When trimethylaluminium adsorbed on a full inhibitor layer of bis(dimethylamino)dimethylsilane (bound by SiMe2(NMe2)2 + H* → SiC4H12N* + C2H7N; 2.1 per nm²), less one molecule per cell, on amorphous SiO2 film surface with an areal OH density of 4.1/nm² (cell footprint 1.45 nm²) is calculated with transition-state theory on ωB97M-V//r2SCAN+rVV10 (remark: not checked against measurements; one patch of a glass that a learned potential made; the reference layer relaxed to a lower form; the slab has a lower form; with estimated vibrations), the Arrhenius activation energy for molecular desorption (250 °C) is 1.12 eV, the log10 of the molecular desorption rate constant in s⁻¹ at 150 °C is 4.3, the log10 of the molecular desorption rate constant in s⁻¹ at 250 °C is 6.9 and the log10 of the molecular desorption rate constant in s⁻¹ at 350 °C is 8.6.